DFT results

Calculations on an H interstitial near the Al₂O₃/Al₀.₂₅Ga₀.₇₅N(0001) interface (5.0 Å from interface 1 into the amorphous Al₂O₃ layer, Ga-polar Al₀.₂₅Ga₀.₇₅N(0001) in contact with a-Al₂O₃, +1 charge state bonded to 1 O, -1 charge state bonded to 2 Al) with hybrid DFT (HSE06) (remark: one site in one model; one charge is only metastable; the H stays a proton, with its electrons on the stack's own atoms; this method missed its lab check) yield an ε(+1/0) − E_VBM, Al₀.₂₅Ga₀.₇₅N of 4.72 eV, an energy from the +1/0 defect transition level up to the Al₀.₂₅Ga₀.₇₅N CBM of -1.00 eV, a (+1/0) charge transition level above the a-Al₂O₃ VBM of 5.34 eV and a separation between the amorphous Al₂O₃ conduction-band edge and the +1/0 trap level, EC − Et of 0.10 eV.
With HISS, we obtain for interstitial H near the Si₃N₄/Al₀.₂₅Ga₀.₇₅N interfaces on both polar faces (3.6 Å into the Al0.25Ga0.75N from interface 1, the metal face, (0001), of Al0.25Ga0.75N against Si3N4, bonded to 1 N at charge +1, bonded to 1 Al + 2 Ga at charge -1) (remark: one site in one model; a metastable level in HSE06; the H stays a proton, with its electrons on the stack's own atoms; its depth differs with its charge; the same calculation in HSE06 missed its lab check) an ε(0/-1) − E_VBM, Al₀.₂₅Ga₀.₇₅N of 2.97 eV.